Calculated properties

reaction Mo(CH3NCH2)(N(CH3)2)* → Mo(N(CH3)2)* + CH3NCH2* on Mo(111) by RPBE//rev-vdW-DF2 -> forward barrier E_a,fwd, referenced to the adsorbed reactant 0.48 eV
cubic gallium(III) arsenide, Pd_Ga defect, N_defect = 1e20 cm^-3, charge state -1, free-carrier scattering omitted by HSE06 (partly with r²SCAN force constants) + T-matrix and Boltzmann transport (remark: the same calculation in r2SCAN missed its lab check on dopants that give free carriers; the defect's scattering is probably a little low; rough, as its electronic state depends on the k-points; rough, as an atom is too loosely held to be harmonic; the force constants are rough) -> lattice thermal conductivity at room temperature with defect scattering from force-constant changes only 20.2 W m-1 K-1
the gas-phase reaction Al(NCO)3 → Al(NCO)2 + NCO by a collision-limit estimate on PBE0-D3(BJ) (remark: not checked against measurements) -> log10(k∞,max/s⁻¹) at 200 °C -36.4, log10(k∞,max/s⁻¹) at 300 °C -26.7, log10(k∞,max/s⁻¹) at 400 °C -19.9
ZrO₂ in the tetragonal P42/nmc structure with Gd replacing 12.5% of the cations, charge-balanced by vacancies on 3.12% of the O sites, +2% biaxial strain relative to the polar phase's (111) plane, lowest-energy orientation for this phase, one Zr₂₈Gd₄O₆₂ SQS cell by r²SCAN+rVV10 (remark: this method missed its lab check; the tetragonal cell is distorted, and is tetragonal only on average) -> tr(ε^S)/3 (static, relative) 36.1, out-of-plane static permittivity at fixed strain, fourfold axis about 55° from the film normal 26.0, ε_min^S (static, smallest principal value) 24.4, middle eigenvalue of the static dielectric tensor at fixed strain 32.3, largest principal static dielectric constant at fixed strain 51.6
pseudomorphic Mo on single-layer WS₂ by rev-vdW-DF2 (remark: the same calculation in r2SCAN+rVV10 missed its lab check on wetting) -> energy change per atom on transferring metal from its unstrained bulk to monolayer 1 (negative when it wets) 2.76 eV, film growth energy per atom for monolayer 2, referenced to the relaxed bulk metal -0.27 eV, film growth energy per atom for monolayer 3, referenced to the relaxed bulk metal 0.77 eV, change in surface free energy from the first ML at 0 K, with the metal chemical potential set to the bulk metal 5.07 J/m^2, E_b(1 ML) = (E_slab + N E_atom − E_ML/slab)/N 4.00 eV
an O vacancy with added H near the interface of amorphous SiO2 on amorphous InGaZnO4 (model 2), 0.5 Å into the amorphous InGaZnO4 from interface 2 by HISS (remark: one site in one model; the defect moves or rebonds away from this site; a lower structure may be missing; the passivant doesn't stay bonded at the defect; includes a wider rearrangement of the stack; not checked against measurements) -> passivation energy with respect to molecular H₂ for E_F at midgap of amorphous InGaZnO₄ (exothermic < 0) -1.48 eV
NH adlayer on the Ru(0001) surface, slab cell with a surface area of 1.02 nm² by rev-vdW-DF2 -> eΦ at an adsorbate coverage of 7.9 per nm² 3.14 eV, layer-averaged Bader charge of the adsorbates at a surface density of 7.9 nm⁻² -0.65 e, eΦ at an adsorbate coverage of 9.8 per nm² 2.71 eV, layer-averaged Bader charge of the adsorbates at a surface density of 9.8 nm⁻² -0.64 e, eΦ at an adsorbate coverage of 11.8 per nm² 2.31 eV, layer-averaged Bader charge of the adsorbates at a surface density of 11.8 nm⁻² -0.63 e
Hf₀.₅Zr₀.₅O₂ in the tetragonal P42/nmc structure with Sr replacing 3.12% of the cations, charge-balanced by vacancies on 1.56% of the O sites, +3% biaxial strain relative to the polar phase's (111) plane, lowest-energy orientation for this phase, one Zr₁₆Hf₁₅SrO₆₃ SQS cell by PBEsol (remark: not checked against measurements; the tetragonal cell is distorted, and is tetragonal only on average) -> smallest of the three pseudocubic lattice parameters 5.116 Å, intermediate pseudocubic lattice parameter 5.157 Å, pseudocubic long-axis length 5.224 Å
tetragonal Au₄Lu in #87, crystal structure from r2SCAN by HSE06 -> ballistic-limit conductance per cross-sectional area, current crossing the (001) plane 0.444 ×10¹⁵ S/m², ballistic-limit conductance per cross-sectional area, current crossing the (100) plane 0.438 ×10¹⁵ S/m², ballistic-limit conductance per cross-sectional area, current crossing the (110) plane 0.447 ×10¹⁵ S/m², ballistic-limit conductance per cross-sectional area, current crossing the (101) plane 0.470 ×10¹⁵ S/m², ballistic-limit conductance per cross-sectional area, current crossing the (111) plane 0.477 ×10¹⁵ S/m²
CH₃CH₂C(O)CHCHC(a) → CH₃CHC(O)CHCHC(a) + H(a) on the Rh(211) facet by RPBE//rev-vdW-DF2 (remark: not checked against measurements) -> reaction energy E_rxn, non-interacting separate adsorbates -0.02 eV
reaction 2 PtCl2(CO)2(g) + 2 SiH2I2(g) → Pt2Si(s) + SiCl4(g) + 4 CO(g) + 2 H2(g) + 2 I2(g) by rev-vdW-DF2 (remark: this method missed its lab check, putting depositions too far uphill) -> reaction energy from total electronic energies -0.42 eV, reaction free energy at 200 °C with each gas at 1 bar -3.48 eV, reaction free energy at 300 °C with each gas at 1 bar -4.06 eV, reaction free energy at 400 °C with each gas at 1 bar -4.63 eV
W(CO)₃(PH₃) + CO dissociation channel of the isolated W(CO)₄(PH₃) molecule by PBE0-D3(BJ)//ωB97X-D3(BJ) (remark: not checked against measurements) -> dissociation energy at 0 K 2.08 eV
c-boron nitride, Cuᵢ migration, path: the lowest for long-range travel, charge +1 by PBEsol (remark: not checked against measurements) -> lowest eigenvalue of the saddle-point elastic dipole tensor relative to the orientation-averaged ground state (positive for lattice expansion) -15.7 eV, ΔP_2 (ΔP_1 ≤ ΔP_2 ≤ ΔP_3), principal values of the saddle-point elastic dipole minus the orientation-averaged ground-state dipole, positive = expansive -8.3 eV, ΔP_max, largest principal elastic dipole of the transition state after subtracting the orientation-averaged ground-state dipole (positive for dilatation of the crystal) 16.2 eV
cubic palladium in #225, Oᵢ migration, in 1 bar H₂O + 1 bar H₂, dilute limit assumed, compound phases excluded by r²SCAN + harmonic transition-state theory (remark: this method missed its lab check on diffusivities; run without spin, though r2SCAN would give the crystal moments) -> log₁₀ of the permeability Φ (atoms m⁻¹ s⁻¹) at 100 °C -28.1, log₁₀ of the permeability Φ (atoms m⁻¹ s⁻¹) at 400 °C -6.4, log₁₀ of the permeability Φ (atoms m⁻¹ s⁻¹) at 800 °C 3.8
Sb in place of one Ti atom 1.3 Å below the Al-terminated Al3Ti(110) surface, Sb relaxes off the site by r²SCAN+rVV10 on rescaled rev-vdW-DF2 geometries (remark: the same calculation in rev-vdW-DF2 missed its lab check on pure metals) -> substitution energy E_sub with SbH₃ gas minus 3/2 H₂ as the Sb reservoir and solid Ti as the Ti reservoir 0.56 eV, ΔE_seg (this site minus the equivalent site at 4.0 Å depth) -0.77 eV
S substituting for Si at the (112)[1-10] symmetric tilt grain boundary in C11b WSi2, one solute atom per 0.82 nm² by RPBE (remark: not checked against measurements; the solute relaxes over 1 Å off that site) -> solute segregation energy to the energetically preferred site from a substitutional site in bulk WSi₂ (negative if bound) -1.89 eV